With TM, we obtain for the (11-20) surface of BaLaNO in R3m (7.5 Å film) (remark: doubtful: it includes the strain energy of another functional's geometry) a surface energy of 0.9 J/m². With MACE-MPA-0 (machine-learned potential), we obtain for a (101)-oriented Sn3YLa4 surface in I4/mcm, no. 140 (11.1 Å thick) a surface energy of 0.8 J/m². Calculations on a (010)-oriented Pb4AsI5 surface in C2/m, no. 12 (8.9 Å thick) with PET-MAD-S 1.6+D3(BJ) (machine-learned potential) yield a surface energy of 0.3 J/m². Calculations on a (110)-oriented Cu3PdPt2 surface in P4/mmm, no. 123 (7.7 Å thick) with EAM (force field) yield a surface energy of 2.2 J/m². With SG4, we obtain for a (100)-oriented Al5Cu2Ni3 surface in Cmmm, no. 65 (8.1 Å thick) (remark: doubtful: it includes the strain energy of another functional's geometry) a surface energy of 1.6 J/m². Calculations on a (11-20)-oriented Ga2PdSr surface in R-3m, no. 166 (4.3 Å thick) with PET-MAD-S 1.6 (machine-learned potential) yield a surface energy of 1.0 J/m². Calculations on a (10-10)-oriented Pb2GaLiO6 surface in P-31m, no. 162 (4.7 Å thick) with DFT (r2SCAN) yield a surface energy of 1.5 J/m². With rev-vdW-DF2, we obtain for the (001) surface of HfAg in P4/nmm (6.5 Å film) a surface energy of 3.0 J/m². With DFT (PBEsol), we obtain for a (11-20)-oriented PdIr2Cr surface in R-3m, no. 166 (6.7 Å thick) a surface energy of 2.9 J/m². Calculations on a (100)-oriented Cu3SrGe2 surface in C2/m, no. 12 (21.3 Å thick) with DFT (r2SCAN) yield a surface energy of 1.1 J/m². With DFT (PBEsol), we obtain for a (001)-oriented WTl2Cl4Br2 surface in C2/m, no. 12 (11.4 Å thick) a surface energy of 0.1 J/m². With HSEsol, we obtain for a (100)-oriented Al8Rh surface in I4/mmm, no. 139 (8.4 Å thick) (remark: doubtful: it includes the strain energy of another functional's geometry) a surface energy of 1.2 J/m².